Calculated properties

According to DFT (r2SCAN), a Zn atom (bonded to 4 O; 3.80 Å from the defect) at interstitial H (charge -1; as H on metal; nearest metals In at 1.7 Å, Zn at 3.2 Å, Ga at 3.4 Å, Ga at 3.7 Å and Zn at 3.8 Å) in InGaZnO4 (amorphous, low density, 4.75 g/cm³) (remark: not checked against measurements; a learned potential made the glass; usually not the lowest form at this charge; without the cell's charged background, about 0.2 eV higher per unit of positive charge; with the core hole its sign may differ) has a Zn 1s BE shift (initial state only) vs. mean Zn BE of the defect-free film of -0.69 eV and an initial-state chemical shift of the Zn 1s XPS binding energy from the same atom's defect-free value of -0.17 eV.